DFT results

DD-PBE0 on r2SCAN geometries run on an extra Na atom in porous organosilicate glass (SiCOH) with two methyl groups to three Si, Fermi level at mid-gap (remark: not checked against measurements; the glass is a bond-switching model) finished: most stable charge state = 1 e
B2GP-PLYP-D3(BJ)//ωB97X-D3(BJ) run on the gas-phase dissociative electron attachment e⁻ + SeMeBr → SeBr + CH3⁻ (remark: not checked against measurements) finished: thermochemical threshold energy at 0 K = 2.53 eV
r2SCAN + harmonic transition-state theory run on O vacancy near the amorphous Al2O3/amorphous InGaZnO4 interface, 1.5 Å into the amorphous InGaZnO4 from interface 1, total charge +1, reaction: H in the O vacancy → the vacancy + H on a nearby anion (remark: one path at one site in one model; only H's modes are counted; no tunnelling; not checked against measurements) finished: kinetic isotope effect on the forward rate, hydrogen over deuterium (at 125 °C) = 1.7, kinetic isotope effect on the forward rate, hydrogen over deuterium (at 400 °C) = 1.5, kinetic isotope effect on the reverse rate, hydrogen over deuterium (at 125 °C) = 4.9, kinetic isotope effect on the reverse rate, hydrogen over deuterium (at 400 °C) = 2.7
PBE0-D3(BJ)//ωB97X-D3(BJ) run on process e⁻ + Fe(CO)3(PH3) → Fe(CO)2(PH3)⁻ + CO (DEA, gas phase) (remark: not checked against measurements; the double hybrid and the other functionals disagree; a ground state's spin is unsure) finished: thermochemical threshold energy at 0 K = 0.63 eV
r2SCAN+rVV10//rev-vdW-DF2 run on dissociation of adsorbed OH into H* and O* on Rh(111) at an O precoverage of 7.9 nm⁻², in-plane cell area 1.01 nm² (remark: the same calculation in rev-vdW-DF2 missed its lab check on clean surfaces' barriers; the layer rearranges into a higher form than its reference, and a lower one may exist; the search may have missed a lower arrangement of the layer; the slab's lower magnetic state isn't used) finished: activation barrier from the adsorbed reactant = 1.52 eV, reverse activation barrier from the separately adsorbed products = 1.22 eV, energy of the transition state less that on the clean surface, both relative to the gas = 1.19 eV
RPBE run on a Si dangling bond (backed by three O) near the interface of SiO2 on Si(001) (model 2), 2.6 Å into the amorphous SiO2 from interface 1, total charge 0, reaction: Si-H + HCl → Si-Cl + H2 (remark: one path at one site in one model; not checked against measurements) finished: forward barrier = 2.12 eV, reverse barrier = 2.23 eV, reaction energy (final less initial state) = -0.11 eV
rev-vdW-DF2 run on adsorbed SiI2 on the silicon-terminated (210) surface of TiSi (indexed with b < c < a) (remark: this method missed its lab check; a bond is so stretched that an adsorbate may be little more than its pieces) finished: adsorption energy (negative if bound) = -3.01 eV, formation energy (against HI(g), SiH4(g) and H2(g)) = -3.09 eV
PBE0-D3(BJ)//ωB97X-D3(BJ) run on gaseous GeCl(OMe), name: chloro(methoxo)germanium (remark: not checked against measurements) finished: vertical ionization energy = 10.18 eV, adiabatic ionization energy = 9.54 eV, vertical electron affinity = 0.49 eV, adiabatic electron affinity = 0.85 eV, anion vertical detachment energy = 1.25 eV
HSE06 (partly with r2SCAN force constants) + T-matrix and Boltzmann transport run on monoclinic HfO2 (P21/c), W on Hf's site, charge +2, no free-carrier scattering, averaged over directions (remark: the same calculation in r2SCAN missed its lab check on dopants that give free carriers; the defect's scattering is probably a little low; the change in the bonds probably reaches beyond the atoms calculated; the host's anharmonic force constants fit less well than usual) finished: lattice thermal conductivity at 300 K (1e17 defects/cm³) = 13.1 W/(m K), lattice thermal conductivity at 300 K (1e18 defects/cm³) = 13.0 W/(m K), lattice thermal conductivity at 300 K (1e19 defects/cm³) = 12.9 W/(m K), lattice thermal conductivity at 300 K (1e20 defects/cm³) = 12.0 W/(m K), lattice thermal conductivity at 300 K (1e21 defects/cm³) = 8.20 W/(m K)
r2SCAN+rVV10 run on hydroxylated α-Al2O3(0001), with 15.3 bridging OH per nm², band of the bend of OH bonded to two Al and Hf (the higher in wavenumber of 2 such; 2 modes per cell) at the reacting site before the step O-HfCl3* + H2O → O-HfCl2(OH)* + HCl (earlier: HfCl4 binds at O-H and loses Cl as HCl), 1.4 nm² cell (remark: not checked against measurements) finished: infrared intensity (per cell, field normal to the surface) = 85 km/mol
LC-ωPBE-D3(BJ)/SMD//B3LYP-D4 run on rupture of the Si–N bond of Si(NH2)2(OH)-NHSiH3 (a molecular model of silicon nitride) by a water molecule aided by the H2PO4⁻ anion under aqueous conditions, 3 extra explicit H2O, [etchant] = 1 M, associative pathway (remark: this method missed its lab check) finished: Gibbs energy of the reactant complex relative to the separated reactants (25 °C) = 0.9 kJ/mol, Gibbs energy of the first transition state relative to the separated reactants (Si-O forms, 25 °C) = 20.9 kJ/mol, Gibbs energy of the first intermediate relative to the separated reactants (adduct, 25 °C) = -36.8 kJ/mol, Gibbs energy of the second transition state relative to the separated reactants (2 H transfers, 25 °C) = -4.7 kJ/mol, Gibbs energy of the second intermediate relative to the separated reactants (adduct, 25 °C) = -45.0 kJ/mol, Gibbs energy of the third transition state relative to the separated reactants (Si-O forms, 25 °C) = -4.8 kJ/mol
HISS run on oxygen interstitial defect in amorphous In-Ga-Zn oxide of metal composition In:Ga:Zn = 1:3:6, at a site where it rests at charge 0 as a peroxide ion, with O bonded to Zn at 2.04 Å, In at 2.27 Å, Zn at 2.34 Å, and O bonded to Zn at 1.99 Å, Zn at 2.12 Å, Fermi level at the conduction band minimum, against ½O2 (remark: a learned potential made the glass; not checked against measurements, and a related check on crystals missed; one site in one model) finished: formation energy (charge 0) = 0.85 eV, formation energy (charge -2) = -2.12 eV
r2SCAN+rVV10 run on bilayer GaS (parallel, AbbA BccB → AbbA CaaC sliding), stacking order: bottom → top, anions: uppercase (remark: not checked against measurements; the shear stress is rough) finished: peak interlayer shear stress = 292 MPa
ωB97M-V//ωB97X-D3(BJ) run on gaseous EtCOOH, name: propionic acid finished: change in the cation's energy on relaxing from the neutral's geometry = -0.33 eV
ωB97M-V//ωB97X-D3(BJ) run on gas-phase dissociation Ta(SiCl3)Cl4⁻ (rearranged) → Ta(SiCl3)Cl3⁻ + Cl (remark: not checked against measurements) finished: dissociation energy at 0 K = 4.00 eV
DFT-r2SCAN run on amorphous In-Ga-Zn oxide (In:Ga:Zn = 5:1:6), O atom (bonded to 1 In, 1 Ga and 1 Zn at 1.79 to 2.07 Å), defect-free, quenched sample 3 (remark: such values missed their lab check; a learned potential made the glass) finished: quadrupole coupling C_Q of ¹⁷O = 5.76 MHz, field-gradient asymmetry η = 0.46
ωB97M-V/SMD//B3LYP-D4 with no outer waters run on aqueous conversion of [Cu(HS)(H2O)] (linear, singlet) to [Cu(HS)(H2O)2] (T-shaped, singlet), balanced by liquid water; ligand, in any protonation state: sulfide (remark: not checked against measurements) finished: standard Gibbs energy change at 25 °C = 6.1 kJ/mol
DD-PBE0 on HSE06 geometries run on α-quartz SiO2, defect pair of substitutional Mg on the Si site and substitutional F on the O site, charge 0, spin 1/2, about C1 symmetry, nucleus: Si with 4 O at 1.59 to 1.67 Å, 1.67 Å from the atom with the most spin (remark: HSE06, which gave the structure, may spread the hole too far; the isotropic part lacks core polarization) finished: isotropic ²⁹Si hyperfine coupling a = 35.1 MHz, axial ²⁹Si hyperfine coupling b (A∥ = a + 2b) = -0.76 MHz
r2SCAN-D4//PBE0-D3(BJ) run on gas-phase reaction Ti2F8 → 2 TiF4 (remark: not checked against measurements) finished: dissociation enthalpy at 298 K = 37.1 kJ/mol
optB88-vdW//r2SCAN+rVV10 run on O-terminated TiN(111) with 1 ML O on the sites of the next N layer and H on 1/3 of the O atoms, reaction O-H* + HfCp(NMe2)3 → O-Hf(C5H5)(NMe2)2* + HNMe2 (with further changes of bonds; HfCp(NMe2)3 = (cyclopentadienyl)tris(dimethylamido)hafnium), A = 0.93 nm² per cell (remark: not checked against measurements; other bonds change too) finished: reaction energy (from the separated reactants to the separated products) = -3.39 eV
scalar-relativistic ωB97M-V run on an isolated pair of neutral Mg and Ge atoms, lowest electronic state found, head-on collision, by centre-of-mass energy (remark: not checked against measurements) finished: distance of closest approach (at 1 eV) = 1.984 Å, distance of closest approach (at 3 eV) = 1.807 Å, distance of closest approach (at 10 eV) = 1.517 Å, distance of closest approach (at 30 eV) = 1.195 Å, distance of closest approach (at 100 eV) = 0.898 Å, distance of closest approach (at 300 eV) = 0.680 Å
r2SCAN+rVV10 on rescaled rev-vdW-DF2 geometries run on substitutional F at a site 4.5 Å below the Pd(111) surface (remark: the same calculation in rev-vdW-DF2 missed its lab check on pure metals) finished: substitution energy (F taken from gaseous HF minus ½ H2, Pd returned to solid Pd) = 2.57 eV
PBEsol + Boltzmann transport with a constant mean free path run on LaAuBi2 (P4/nmm), geometry optimized at the r²SCAN level (remark: the same calculation in r2SCAN missed its lab check; without dispersion, so weakly bound layers or chains may lie too far apart; may not be converged; so anisotropic that a polycrystal's value can lie far from the mean) finished: apparent carrier density from the size of the mean Hall coefficient at 295 K = 6.97 ×10²² cm⁻³, Hall mobility at 295 K per nm of mean free path = 0.413 cm²/(V s)
CCSD(T)//ωB97X-D3(BJ) run on gas-phase reaction e + SnFCl2 → SnFCl + Cl⁺ + 2e (remark: not checked against measurements) finished: thermochemical threshold energy at 0 K = 14.55 eV